DFT results

When V(Au)-mediated Re(Au) diffusion in face-centered cubic Au (path: the lowest for long-range travel) is calculated with DFT (PBEsol), the migration barrier is 1.73 eV.
We ran r2SCAN meta-GGA on an In atom (bonded to 5 O; 3.20 Å from the defect) at an O vacancy holding one H (charge +1; as H on metal; the missing O was bonded to 3 In; nearest metals In at 2.1 Å, In at 2.2 Å, In at 2.2 Å, In at 3.0 Å and In at 3.5 Å) in non-crystalline In–Ga–Zn oxide with [In]:[Ga]:[Zn] = 4:1:1 (remark: not checked against measurements; a learned potential made the glass; without the cell's charged background, about 0.2 eV higher per unit of positive charge; with the core hole its sign may differ) and found that its initial-state In 1s binding-energy shift (relative to its element's mean in the defect-free film) is 0.43 eV and its initial-state In 1s binding-energy shift (relative to the same atom without the defect) is 0.10 eV.
When Mg on the Ni site at the Σ3 (111)[11̄0] symmetric tilt grain boundary of CsCl-type NiAl (segregant areal density 1.76 nm^-2) is calculated with RPBE (remark: not checked against measurements), the segregation energy from the same sort of site in bulk NiAl (negative if bound) (most stable site) is -0.33 eV.
We ran r2SCAN meta-GGA on Cu substituting for Ga at the As-core vacancy-type Frank partial dislocation in GaAs in F4̄3m (1/3⟨111⟩ partial dislocation, line along ⟨110⟩, fault in the (111) plane, core configuration of lowest energy found, periodic images of the defect 16.0 Å apart along the line) (remark: this method missed its lab check in Si) and found that its binding energy to the dislocation (positive if they attract, Fermi level at mid-gap, charge 0 at the core and -2 in the bulk) is 0.96 eV, its binding energy to the dislocation (positive if they attract, charge 0) is 1.40 eV, its binding energy to the dislocation (positive if they attract, charge -1) is 0.68 eV and its binding energy to the dislocation (positive if they attract, charge -2) is 0.63 eV.
We ran r²SCAN+rVV10//rev-vdW-DF2 on the reaction Ir(Me-amd)(CO)2* → Ir(CH3NC(CH3)NCH2)(CO)2* + H* on Ir(111) precovered with 5.6 CO per nm² (1.61 nm² cell, Me-amd: N,N'-dimethylacetamidinate) (remark: the same calculation in rev-vdW-DF2 missed its lab check on clean surfaces' barriers) and found that its activation barrier from the adsorbed reactant is 0.67 eV.
When an O atom (bonded to 3 Ga at 1.85 to 1.95 Å) in amorphous Ga2O3 (defect-free, quenched sample 5) is calculated with HSE06 on r²SCAN geometries (remark: such values missed their lab check; a learned potential made the glass), the quadrupole coupling C_Q of ¹⁷O is 5.01 MHz.
We ran LAK on r²SCAN geometries on an O atom (bonded to 3 Ga; 3.17 Å from the defect) at an O vacancy (charge +2; the missing O was bonded to 1 In and 2 Ga; nearest metals In at 2.3 Å, Ga at 2.5 Å, Ga at 2.9 Å, Ga at 3.1 Å and Ga at 3.3 Å) in a-In-Ga-O (cation ratio In:Ga = 1:5) (remark: such values missed their lab check; a learned potential made the glass; includes a lasting rearrangement of the glass) and found that its quadrupole coupling C_Q of ¹⁷O is 4.31 MHz.
We ran LAK on r²SCAN geometries on a Ga atom (with a share of the trapped electrons; neighbours O at 1.87, 1.91 and 2.01 Å; nearest metal Ga at 2.43 Å; 1.79 Å from the defect) at an O vacancy (charge 0; the missing O was bonded to 2 Ga and 2 Zn; nearest metals Ga at 1.6 Å, Ga at 1.8 Å, Zn at 2.5 Å, Zn at 2.6 Å and Zn at 2.8 Å) in a-Ga-Zn-O (cation ratio Ga:Zn = 2:1) (remark: such values missed their lab check; a learned potential made the glass) and found that its quadrupole coupling C_Q of ⁷¹Ga is -29.9 MHz and its field-gradient asymmetry η is 0.60.
We ran r2SCAN meta-GGA on an O atom (bonded to 2 In and 2 Zn; 2.73 Å from the defect) at interstitial H (charge -1; as H on metal; nearest metals In at 1.8 Å, Ga at 2.2 Å, Ga at 2.5 Å, Ga at 2.7 Å and In at 2.8 Å) in amorphous In-Ga-Zn oxide (In:Ga:Zn = 1:4:1) (remark: not checked against measurements; a learned potential made the glass; usually not the lowest form at this charge; includes a lasting rearrangement of the glass; without the cell's charged background, about 0.2 eV higher per unit of positive charge; with the core hole its sign may differ) and found that its initial-state O 1s binding-energy shift (relative to its element's mean in the defect-free film) is -0.20 eV and its initial-state O 1s binding-energy shift (relative to the same atom without the defect) is -0.16 eV.
When the reaction WCl6* → WCl5* + Cl* on Si-terminated tetragonal WSi2(112) precovered with 6.4 Cl per nm² (1.24 nm² cell) is calculated with harmonic transition-state theory on rev-vdW-DF2 (remark: this method missed its lab check on clean surfaces' barriers; the surface itself rearranges; it may split as it lands; a ligand has nearly left the adsorbed molecule; the layer has a lower arrangement that the search missed; the barrier may be too high, as the path starts above the reactants' lowest state; the layer rearranges into a higher form than its reference, and a lower one may exist; may include a further rebuilding of the surface; may be too fast, as any rise to the separated fragments isn't counted), the log10 of the forward rate constant in s⁻¹ (200 °C) is 8.4, the log10 of the forward rate constant in s⁻¹ (300 °C) is 9.1 and the log10 of the forward rate constant in s⁻¹ (400 °C) is 9.6.
We ran HISS on a Ge dangling bond (backed by two Ge and one O) with added SH near the interface of Al2O3 on Ge(001) (0.8 Å into the Ge from interface 1, the upper (001) face of Ge against Al2O3) (remark: one site in one model; the site was built around H, so may be tight; a lower structure may be missing; not checked against measurements) and found that its passivation reaction energy (negative if exothermic) exchanging atoms with orthorhombic S8 and H2 molecules (Fermi level at mid-gap of Ge) is -1.08 eV and its passivation reaction energy (negative if exothermic) from H2S, releasing 1/2 H2 (Fermi level at mid-gap of Ge) is -0.58 eV.
When Sc(Si)-Si(C) in 4H-SiC (4H, q = +3, Si site with 4 C at 1.88–1.89 Å and C site with 4 Si at 1.89 Å) is calculated with r2SCAN meta-GGA, the Bader charge of Si (one atom 1.6 Å from the defect's centre) is 2.71 e, the Bader charge of C (mean over 2 atoms 2.1 Å from the defect's centre) is -2.75 e, the Bader charge of C (one atom 2.3 Å from the defect's centre) is -2.72 e, the Bader charge of Si (mean over 2 atoms 2.9 Å from the defect's centre) is 1.99 e, the Bader charge of Si (mean over 2 atoms 3.0 Å from the defect's centre) is 2.71 e and the Bader charge of Si (one atom 3.1 Å from the defect's centre) is 2.01 e.
We ran r²SCAN+rVV10 + harmonic transition-state theory on rescaled r²SCAN geometries and vibrations on migration of the sulfur interstitial in TiC in Fm3̄m (S on the C sublattice in equilibrium, displaced C ejected, ambient 1 bar H₂S plus 1 bar H₂, dilute-limit, compound formation neglected) (remark: not checked against measurements; the lowest interstitial has a host atom off its site, which may take a high barrier to reach; in the undisturbed crystal it would dissolve less, bind to vacancies much more strongly and perhaps move faster; a lower path may have been missed; reaching this path from the most stable site may cost more) and found that its log10 of the permeability in atoms/(m s) (100 °C) is -98.9, its log10 of the permeability in atoms/(m s) (400 °C) is -46.0 and its log10 of the permeability in atoms/(m s) (800 °C) is -21.3.
When a random distribution of Ru on the Al sublattice of Ru₂Al₃ in I4/mmm (12.0 per 100 lattice sites, i.e. 20% of the Al sublattice, ferromagnetic initialization, static lattice, directionally averaged) is calculated with LDA + Kubo-Greenwood on PBEsol geometries (remark: a cell changed shape, which a film might not allow), the residual resistivity of one spin channel alone (spin parallel to the starting moments) is 500 μΩ cm and the residual resistivity of one spin channel alone (spin antiparallel to the starting moments) is 480 μΩ cm.
We ran r²SCAN on HSE06 geometries on the point defect Os(Ti) in rutile TiO₂ in P4₂/mnm (charge -1, spin 1/2, about C2h symmetry, nucleus: O with 2 Ti at 1.94 to 1.95 Å and 1 Os at 2.00 Å, 2.0 Å from the atom with the most spin, mean of 2 alike) (remark: in a test radical the isotropic part was over 25% off the all-electron value) and found that its isotropic ¹⁷O hyperfine coupling a is -3.06 MHz and its axial ¹⁷O hyperfine coupling b (A∥ = a + 2b) is -5.44 MHz.
We ran PBEsol on rescaled r²SCAN geometries on the bound vacancy–boron pair in Zr in P6₃/mmc (nearest neighbors of B: 6 Zr) (remark: not checked against measurements; a site further from the vacancy may bind it more) and found that its binding energy of interstitial B to the vacancy (positive if they attract, without zero-point energy) is -0.05 eV and its binding energy of interstitial B to the vacancy (positive if they attract, with zero-point energy from r2SCAN) is -0.05 eV.